Task: estimate the DFT-r2SCAN result for PtNi₃ (space group P4/mmm).
Answer: Drude plasma energy ħΩ_p 6.92 eV, √⟨v_F²⟩ 4.03 ×10⁵ m/s, product of electrical resistivity ρ and carrier mean free path λ 5.28 ×10⁻¹⁶ Ω m², lowest plasma frequency ωp 6.33 eV, maximum plasma frequency 7.19 eV and ρλ product along the best axis 4.86 ×10⁻¹⁶ Ω m²

Task: estimate the r2SCAN+rVV10 result for PbAuSb (space group P6₃mc).
Answer: Drude plasma energy ħΩ_p 3.45 eV, √⟨v_F²⟩ 7.43 ×10⁵ m/s, product of electrical resistivity ρ and carrier mean free path λ 32.4 ×10⁻¹⁶ Ω m², lowest plasma frequency ωp 3.37 eV, maximum plasma frequency 3.49 eV and ρλ product along the best axis 31.4 ×10⁻¹⁶ Ω m²

Task: estimate the DFT-r2SCAN result for InRu₅Sc₆ (space group Immm).
Answer: Drude plasma energy ħΩ_p 4.06 eV, √⟨v_F²⟩ 5.40 ×10⁵ m/s, product of electrical resistivity ρ and carrier mean free path λ 16.9 ×10⁻¹⁶ Ω m², lowest plasma frequency ωp 3.74 eV, maximum plasma frequency 4.46 eV and ρλ product along the best axis 14.2 ×10⁻¹⁶ Ω m²

Task: estimate the DFT-r2SCAN result for Ti2RhPd2 (space group Cmcm).
Answer: Drude plasma energy ħΩ_p 3.86 eV, √⟨v_F²⟩ 3.75 ×10⁵ m/s, product of electrical resistivity ρ and carrier mean free path λ 13.1 ×10⁻¹⁶ Ω m², lowest plasma frequency ωp 2.30 eV, maximum plasma frequency 4.45 eV and ρλ product along the best axis 10.0 ×10⁻¹⁶ Ω m²

Task: estimate the DFT-r2SCAN result for Co₂Sr₂Ge₂C (space group C2/m).
Answer: Drude plasma energy ħΩ_p 2.26 eV, √⟨v_F²⟩ 2.82 ×10⁵ m/s, product of electrical resistivity ρ and carrier mean free path λ 29.4 ×10⁻¹⁶ Ω m², lowest plasma frequency ωp 1.79 eV, maximum plasma frequency 2.47 eV and ρλ product along the best axis 24.8 ×10⁻¹⁶ Ω m²

Task: estimate the r2SCAN+rVV10 result for GaLaSb₂ (space group P6/mmm).
Answer: Drude plasma energy ħΩ_p 3.29 eV, √⟨v_F²⟩ 6.82 ×10⁵ m/s, product of electrical resistivity ρ and carrier mean free path λ 33.8 ×10⁻¹⁶ Ω m², lowest plasma frequency ωp 2.26 eV, maximum plasma frequency 4.72 eV and ρλ product along the best axis 18.0 ×10⁻¹⁶ Ω m²

Task: estimate the DFT-r2SCAN result for FeMn₃Nb₂ (space group P6₃/mmc).
Answer: Drude plasma energy ħΩ_p 1.98 eV, √⟨v_F²⟩ 1.66 ×10⁵ m/s, product of electrical resistivity ρ and carrier mean free path λ 22.6 ×10⁻¹⁶ Ω m², lowest plasma frequency ωp 1.84 eV, maximum plasma frequency 2.25 eV and ρλ product along the best axis 17.9 ×10⁻¹⁶ Ω m²

Task: estimate the r2SCAN+rVV10 result for Bi₃PtSr (space group Pmn2₁).
Answer: Drude plasma energy ħΩ_p 3.55 eV, √⟨v_F²⟩ 5.62 ×10⁵ m/s, product of electrical resistivity ρ and carrier mean free path λ 24.7 ×10⁻¹⁶ Ω m², lowest plasma frequency ωp 3.30 eV, maximum plasma frequency 3.77 eV and ρλ product along the best axis 23.7 ×10⁻¹⁶ Ω m²